Calculated properties

Task: estimate the r²SCAN+D3(BJ) result for K2PtCl6-type Rb$_2$TiCl$_6$.
Answer: highest zone-center phonon frequency of the computed cell 333.3 cm⁻¹